compound  case  method  remark  result
H3PO4-mediated Ga–N bond scission in the GaN model cluster GaCl2(H2O)-NH2 in water  3 extra explicit H2O, [etchant] = 1 M, incoming ligand coordinates to the metal first  LC-ωPBE-D3(BJ)/SMD//B3LYP-D4  this method missed its lab check; the change with temperature is unreliable; the metal has fewer neighbors than in many solids, so may react far more easily than its film; the metal may hold too few waters; ωB97M-V's barriers on metals are below measured ones  log10 of the Eyring rate per bond in s⁻¹ (80 °C, 1 mol/L of etchant) 2.7; log10 of the Eyring rate per bond in s⁻¹ (160 °C, 1 mol/L of etchant) 2.6
the aqueous cleavage of the Ge-H bond of GeH(GeH3)2-H (a cluster model of germanium) by F⁻  1 further explicit water, etchant at 1 mol/L, direct path with no adduct  ωB97M-V/C-PCM//B3LYP-D4  this method missed its lab check; the change with temperature is unreliable; with so few waters the separated reactants lie too high, so the etchant seems too reactive; ωB97M-V's barriers for Ge and SiGe are far above those from measured etch rates  log10 of the Eyring rate per bond in s⁻¹ (80 °C, 1 mol/L of etchant) -12.1
the aqueous cleavage of the Ga-As bond of Ga(OH)2(H2O)-AsH2 (a cluster model of GaAs) by acid hydrolysis with H3O⁺  1 further explicit water, etchant at 1 mol/L, hydrolysis  PBE0-D3(BJ)/SMD//B3LYP-D4  this method missed its lab check; the change with temperature is unreliable; the metal has fewer neighbors than in many solids, so may react far more easily than its film; the metal may hold too few waters; with so few waters the separated reactants lie too high, so the etchant seems too reactive; ωB97M-V's barriers on metals are below measured ones  log10 of the Eyring rate per bond in s⁻¹ (80 °C, 1 mol/L of etchant) 3.8; log10 of the Eyring rate per bond in s⁻¹ (160 °C, 1 mol/L of etchant) 5.6
aqueous cleavage of the Si-O bond of Si(OH)2(O⁻)-OSiH3 (a cluster model of SiO2 in an alkali) by acid hydrolysis with H3O⁺  1 M etchant, 3 more waters treated explicitly, associative channel  ωB97M-V/C-PCM//B3LYP-D4  this method missed its lab check; the change with temperature is unreliable  log10 of the Eyring rate per bond in s⁻¹ (80 °C, 1 mol/L of etchant) 0.3; log10 of the Eyring rate per bond in s⁻¹ (160 °C, 1 mol/L of etchant) 2.3
Si–C bond-breaking reaction of SiF3-CH(SiH3)2 (a cluster modeling SiC or SiCO) with HF2⁻ in water  1 M etchant, 3 more waters treated explicitly, associative channel  ωB97M-V/C-PCM//B3LYP-D4  this method missed its lab check; the change with temperature is unreliable  log10 of the Eyring rate per bond in s⁻¹ (80 °C, 1 mol/L of etchant) -4.0
aqueous cleavage of the Si-F bond of Si(SiH3)3-F (a cluster model of silicon after a halogen's etch) by HO2⁻ (keeping its O-O bond)  1 M etchant, 3 more waters treated explicitly, associative channel  DLPNO-CCSD(T)/CBS//B3LYP-D4 plus ωB97M-V/SMD solvation  this method missed its lab check; the change with temperature is unreliable  log10 of the Eyring rate per bond in s⁻¹ (80 °C, 1 mol/L of etchant) 5.4
H2SO4-mediated Ta–O bond scission in the Ta2O5 model cluster TaO(OH)2-OTaO(OH)2 in water  pathway with the new ligand coordinating to the metal first, 3 additional explicit waters, preformed etchant complex at 1 mol/L  ωB97M-V/C-PCM//B3LYP-D4  this method missed its lab check; the change with temperature is unreliable; the metal has fewer neighbors than in many solids, so may react far more easily than its film; the metal may hold too few waters; ωB97M-V's barriers on metals are below measured ones; forms with a further bridge, which can be much lower, were left out  log10 of the Eyring rate per bond in s⁻¹ (80 °C, 1 mol/L of preassociated etchant) 1.2; log10 of the Eyring rate per bond in s⁻¹ (160 °C, 1 mol/L of preassociated etchant) 3.3
Ge-Ge bond cleavage in GeF3-GeH3 (a cluster model of germanium) by OH⁻ in aqueous solution  1 M etchant, 3 more waters treated explicitly, associative channel  PBE0-D3(BJ)/SMD//B3LYP-D4  this method missed its lab check; the change with temperature is unreliable; ωB97M-V's barriers for Ge and SiGe are far above those from measured etch rates  log10 of the Eyring rate per bond in s⁻¹ (80 °C, 1 mol/L of etchant) -7.1
aqueous Ge-Si scission with F⁻ as the etching species (GeH2(SiH3)-SiH3 cluster for SiGe)  with 3 extra water molecules treated explicitly, 1 mol L⁻¹ etchant, direct pathway involving no adduct  PBE0-D3(BJ)/SMD//B3LYP-D4  this method missed its lab check; the change with temperature is unreliable; ωB97M-V's barriers for Ge and SiGe are far above those from measured etch rates  log10 of the Eyring rate per bond in s⁻¹ (80 °C, 1 mol/L of etchant) -14.3
Zr–N bond cleavage in ZrF3-NHZr(OH)3 (a cluster model of an oxidized zirconium nitride surface) by HF2⁻ in aqueous solution  3 extra explicit H2O, [etchant] = 1 M, incoming ligand coordinates to the metal first  PBE0-D3(BJ)/SMD//B3LYP-D4  this method missed its lab check; the change with temperature is unreliable; another path, with a much lower barrier, may be taken instead; the metal has fewer neighbors than in many solids, so may react far more easily than its film; the metal may hold too few waters; ωB97M-V's barriers on metals are below measured ones; forms with a further bridge, which can be much lower, were left out  log10 of the Eyring rate per bond in s⁻¹ (80 °C, 1 mol/L of etchant) 1.7
the aqueous cleavage of the Ge-Ge bond of GeH(GeH3)(OH)-GeH3 (a cluster model of germanium) by F⁻  3 further explicit waters, etchant at 1 mol/L, direct path with no adduct  r2SCAN-D4/SMD//B3LYP-D4  this method missed its lab check; the change with temperature is unreliable; ωB97M-V's barriers for Ge and SiGe are far above those from measured etch rates  log10 of the Eyring rate per bond in s⁻¹ (80 °C, 1 mol/L of etchant) -5.5
reaction in which HF2⁻, accompanied by NH4⁺, splits the Si–N bond of the silicon nitride model fragment Si(NH2)2F-NHSiH3 in an aqueous medium  associative route in 1 M pre-associated etchant with 3 extra explicit solvent waters  LC-ωPBE-D3(BJ)/SMD//B3LYP-D4  this method missed its lab check; the change with temperature is unreliable; probably overstates the barrier, as another protonated group would leave first; another path, with a much lower barrier, may be taken instead; ωB97M-V's Si-N barriers are far below those from measured etch rates  log10 of the Eyring rate per bond in s⁻¹ (80 °C, 1 mol/L of preassociated etchant) 3.8
aqueous cleavage of the Si-O bond of SiF2-O in the ring SiF2O(SiH2O)3 (a cluster model of SiO2) by HF with H3O⁺  associative route in 1 M pre-associated etchant with 3 extra explicit solvent waters  LC-ωPBE-D3(BJ)/SMD//B3LYP-D4  this method missed its lab check; the change with temperature is unreliable  log10 of the Eyring rate per bond in s⁻¹ (80 °C, 1 mol/L of preassociated etchant) 2.6
Ge-H bond scission by HF in Ge(GeH3)2F-H (a Ge model cluster) in water  1 M etchant, 3 more waters treated explicitly, associative channel  LC-ωPBE-D3(BJ)/SMD//B3LYP-D4  this method missed its lab check; the change with temperature is unreliable; ωB97M-V's barriers for Ge and SiGe are far above those from measured etch rates  log10 of the Eyring rate per bond in s⁻¹ (80 °C, 1 mol/L of etchant) -7.2
reaction in water in which HO2⁻ oxidizes the Si-H bond of Si(GeH3)2(SiH3)-H (a molecular model of SiGe)  microsolvated by 3 additional H2O, c(etchant) = 1 mol/L, oxidation in multiple steps  PBE0-D3(BJ)/SMD//B3LYP-D4  this method missed its lab check; the change with temperature is unreliable  log10 of the Eyring rate per bond in s⁻¹ (80 °C, 1 mol/L of etchant) -0.5
the aqueous oxidation of the Ge-H bond of GeH(GeH3)2-H (a cluster model of germanium) by HO2⁻  1 further explicit water, etchant at 1 mol/L, one-step oxidation  PBE0-D3(BJ)/SMD//B3LYP-D4  this method missed its lab check; the change with temperature is unreliable; with so few waters the separated reactants lie too high, so the etchant seems too reactive; ωB97M-V's barriers for Ge and SiGe are far above those from measured etch rates  log10 of the Eyring rate per bond in s⁻¹ (80 °C, 1 mol/L of etchant) -4.2
H3PO4-mediated Si–N bond scission in the SiCN model cluster Si(OH)3-NHSi(CH3)3 in water  1 M etchant, 3 more waters treated explicitly, associative channel  PBE0-D3(BJ)/SMD//B3LYP-D4  this method missed its lab check; the change with temperature is unreliable; ωB97M-V's Si-N barriers are far below those from measured etch rates  log10 of the Eyring rate per bond in s⁻¹ (80 °C, 1 mol/L of etchant) 8.7; log10 of the Eyring rate per bond in s⁻¹ (160 °C, 1 mol/L of etchant) 7.4
splitting of the silicon model compound SiH2(OH)-Si(OH)3 at the Si-Si bond by the OH⁻ anion in water  1 M etchant, 3 more waters treated explicitly, associative channel  ωB97M-V/C-PCM//B3LYP-D4  this method missed its lab check; the change with temperature is unreliable  log10 of the Eyring rate per bond in s⁻¹ (80 °C, 1 mol/L of etchant) 6.2
H3PO4-mediated Ga–O bond scission in the Ga2O3 model cluster Ga(OH)2(H2O)-OGa(OH)2(H2O) in water  3 extra explicit H2O, [etchant] = 1 M, incoming ligand coordinates to the metal first  LC-ωPBE-D3(BJ)/SMD//B3LYP-D4  this method missed its lab check; the change with temperature is unreliable; the metal has fewer neighbors than in many solids, so may react far more easily than its film; the metal may hold too few waters; ωB97M-V's barriers on metals are below measured ones; forms with a further bridge, which can be much lower, were left out  log10 of the Eyring rate per bond in s⁻¹ (80 °C, 1 mol/L of etchant) 8.4; log10 of the Eyring rate per bond in s⁻¹ (160 °C, 1 mol/L of etchant) 7.8
Si-N bond breaking in silicon nitride (modeled by the cluster Si(NHSiH3)3-NH2) by H2O with assistance from 1,2-ethanediamine in aqueous solution  1 M etchant, 3 more waters treated explicitly, associative channel  LC-ωPBE-D3(BJ)/SMD//B3LYP-D4  this method missed its lab check; the change with temperature is unreliable; ωB97M-V's Si-N barriers are far below those from measured etch rates  log10 of the Eyring rate per bond in s⁻¹ (80 °C, 1 mol/L of etchant) 2.1
HF-mediated In–Sb bond scission in the InSb model cluster InCl2(H2O)-SbH2 in water  3 extra explicit H2O, [etchant] = 1 M, incoming ligand coordinates to the metal first  PBE0-D3(BJ)/SMD//B3LYP-D4  this method missed its lab check; the change with temperature is unreliable; the metal has fewer neighbors than in many solids, so may react far more easily than its film; the metal may hold too few waters; ωB97M-V's barriers on metals are below measured ones  log10 of the Eyring rate per bond in s⁻¹ (80 °C, 1 mol/L of etchant) -2.8
the aqueous cleavage of the Si-H bond of Si(OSiH3)(SiH3)2-H (a cluster model of silicon's native oxide) by HF2⁻  3 further explicit waters, etchant at 1 mol/L, associative path  LC-ωPBE-D3(BJ)/SMD//B3LYP-D4  this method missed its lab check; the change with temperature is unreliable; rough, as its top isn't a saddle  log10 of the Eyring rate per bond in s⁻¹ (80 °C, 1 mol/L of etchant) -1.4
the aqueous cleavage of the Ge-O bond of GeCl2(OH)-OGeH3 (a cluster model of GeO2) by OH⁻  3 further explicit waters, etchant at 1 mol/L, associative path  LC-ωPBE-D3(BJ)/SMD//B3LYP-D4  this method missed its lab check; the change with temperature is unreliable  log10 of the Eyring rate per bond in s⁻¹ (80 °C, 1 mol/L of etchant) 3.9
the aqueous cleavage of the Si-Si bond of Si(GeH3)(SiH3)(OH)-SiH3 (a cluster model of SiGe) by HF2⁻  3 further explicit waters, etchant at 1 mol/L, associative path  ωB97M-V/C-PCM//B3LYP-D4  this method missed its lab check; the change with temperature is unreliable; rough, as its top isn't a saddle  log10 of the Eyring rate per bond in s⁻¹ (80 °C, 1 mol/L of etchant) 0.9